First-principles data

Within ωB97M-V//r2SCAN+rVV10, gaseous AlFCl2 (remark: only r2SCAN+rVV10 has a lab check's verdict) is found to have a dimerisation energy (per dimer, negative if bound) of -2.01 eV.